With DD-PBE0 on HSE06 geometries, we obtain for tungsten incorporated on the hafnium sublattice complexed with the oxygen vacancy in monoclinic hafnium(IV) oxide (P2₁/c, #14) (charge +2, spin 1, on the O site with 3 Hf at a mean 2.08 Å, about C1 symmetry, nucleus: O with 1 W at 2.02 Å and 3 Hf at 2.19 to 2.32 Å, 2.02 Å from the atom with the most spin) an a_iso(¹⁷O) of -4.16 MHz, an electron–nuclear dipolar coupling constant T for ¹⁷O (A∥ = A_iso + 2T) of 2.77 MHz, an oxygen-17 quadrupole coupling constant (QCC) of -2.68 MHz and a N↑ − N↓ in the atom's Voronoi cell of 0.071 electrons.